Computed values

| Formula | Case | Theory | Remark | Result |
|---|---|---|---|---|
| amorphous GaZnO_x (Ga/Zn = 1/2) | O atom (bonded to 2 Ga and 1 Zn at 1.80 to 2.02 Å), quenched structure 4, no defects | HSE06 on r2SCAN geometries | such values missed their lab check; a learned potential made the glass | ¹⁷O quadrupolar coupling constant C_Q 5.31 MHz |
| hydroxylated α-Al2O3(0001) with 15.3 bridging OH per nm² | reaction O-H* + BMe3 → O-BMe2* + CH4 (first ligand exchange), computational cell spanning 1.37 nm^2 | HSE06-D3(BJ)//r2SCAN+rVV10 | - | calculated energy gap of the unreacted thin slab including surface states 5.65 eV; pre-reaction HOMO level of the slab relative to E_vac -6.33 eV; vacuum-referenced LUMO level of the slab prior to the reaction -0.68 eV; calculated electronic gap of the thin slab model with its surface states following the reaction and release of any volatile product 5.74 eV; highest occupied orbital energy E_HOMO of the reacted slab (vacuum level at zero, any gaseous product desorbed) -6.55 eV; energy of the slab's lowest unoccupied state relative to the vacuum level after reaction and removal of any gas-phase product -0.82 eV |
| a 6-atom Re cluster on bare ZrN(100) | unreacted with the surface | r2SCAN+rVV10 | this method missed its lab check; the program warned about an electronic state; the flat form isn't level | ΔE(upright or heaped − flat-lying) -0.76 eV |
| Si–O bond cleavage in Si(OH)F2-OSi(OH)3 (SiO2 cluster model) by HF with HCl in aqueous solution | 1 M pre-complexed etchant, +3 explicit H2O, associative route | ωB97M-V/SMD//B3LYP-D4 | this method missed its lab check | relative electronic energy of the pre-reactive complex (separated reactants set to zero) -56.7 kJ mol⁻¹; ΔE‡_el (separated reactants → TS1, Si-F bond formation) -37.5 kJ mol⁻¹; electronic energy of formation of the first intermediate (adduct) from the isolated reactants -67.4 kJ mol⁻¹; electronic energy of TS2 (H transfer) relative to the separated reactants -53.5 kJ mol⁻¹; relative electronic energy of the second intermediate (adduct, separated reactants set to zero) -54.6 kJ mol⁻¹; electronic energy of TS3 (Si-O bond cleavage) relative to the separated reactants -51.8 kJ mol⁻¹ |
| (0001)-cut slab of B4 (wurtzite, P63mc) ZnO with 10 cationic layers and vacuum on both sides | 2×2 supercell, 2 OH⁻ adsorbed on the positive surface and as many H⁺ on the negative surface per 36 Å² cell | r2SCAN+rVV10 | not checked against measurements | average bond length of 4-fold coordinated O at the positive polar surface 1.98 Å; mean QTAIM charge of O with 4 nearest-neighbour cations at the polarisation's positive face -1.26 e; average cation–OH bond length for 3-fold coordinated OH on the positive polar surface 2.17 Å; mean q_Bader of OH bound to 3 cations (P+ surface) -0.69 e |
| silicon-I | selenium-gold pair (Se_Si–Au_Si), minimum-energy configuration at every charge state | hybrid DFT (HSE06) | - | hydrostatic strain-induced shift in formation energy for charge state q = 0 at ΔV/V = -1.5% 76 meV; hydrostatic strain-induced shift in formation energy for charge state q = 0 at ΔV/V = +1.5% -77 meV; formation energy relative to the unstrained crystal at -2% biaxial strain in the (001) plane, most stable orientation, defect charge 0 19 meV; formation energy relative to the unstrained crystal at +2% biaxial strain in the (001) plane, most stable orientation, defect charge 0 -238 meV; change in defect formation energy at -1% strain under uniaxial stress along [110] for charge state 0, most favorable orientation -30 meV; change in defect formation energy at +1% strain under uniaxial stress along [110] for charge state 0, most favorable orientation -74 meV |
| CHC(C)NH adsorbed on the Co/Si termination of CoSi2(110) | - | rev-vdW-DF2 | - | d(C–N) in the adsorbate 1.48 Å; d(N–H) in the adsorbate 1.03 Å |
| clean (111) surface of rhodium | band of the symmetric C-H stretch of CH2 bonded to C and Rh (mixed with the antisymmetric C-H stretch of CH3 bonded to C; symmetric C-H stretch of CH3 bonded to C; one mode per cell) at the reacting site after the step ZnEt2 → ZnEt* + Et*, slab model with a cell area of 1.0 nm² | r2SCAN+rVV10 | the product may have lower forms | average interatomic distance in the bonds that stretch 1.097 Å; Cartesian force constant of the bonded pair projected onto the bond axis 29.0 eV/Å²; share of the assigned vibration in the band 52 % |